Computed values

According to r²SCAN+rVV10, the initially bare surface of amorphous InGaZnO₄ with sulfur replacing 0.9 oxygen atoms per square nanometer (1.16 nm² supercell) (remark: from a provisional projection; one patch of a glass that a learned potential made) has a mean S-Zn ICOHP for added sulfur bonded to 3 Zn of -2.63 eV and a mean BO(S–Zn) by ICOBI, added S bonded to 3 Zn of 0.44.
At the hybrid DFT (HSE06) level, germanium substituting for silicon (Ge_Si) in low quartz (SiO₂) (charge -1, spin 1/2, about C1 symmetry, nucleus: Si with 4 O at 1.58 to 1.63 Å, 3.22 Å from the atom with the most spin) (remark: a lower, rearranged state exists; the isotropic part lacks core polarization) shows an eigenvalue of A(²⁹Si) closest to zero of -25.2 MHz, a median-magnitude eigenvalue of A(²⁹Si) of -25.2 MHz and a ²⁹Si HF tensor principal value Aii (largest in magnitude) of -28.9 MHz.